DFT results

## Mn2SiB2 (Cmmm)
r2SCAN results
elastic constant C11: 387 GPa
elastic constant C12: 125 GPa
elastic constant C13: 94.0 GPa
elastic constant C22: 484 GPa
elastic constant C23: 94.2 GPa
elastic constant C33: 204 GPa

## VMoRh (P4/nmm)
r2SCAN results
elastic constant C11: 360 GPa
elastic constant C12: 195 GPa
elastic constant C13: 180 GPa
elastic constant C33: 303 GPa
elastic constant C44: 89.6 GPa
elastic constant C66: 118 GPa